Crystal & Space group & System & Method & Heat-carrier mean free path (median) [nm] & Thermal-conductivity-weighted median phonon group velocity [km s⁻¹] & Median heat-carrier lifetime [ps] \\
\hline
GeSiS4 & I-4 & at 600 K & r²SCAN & 23 & 2.6 & 8.1 \\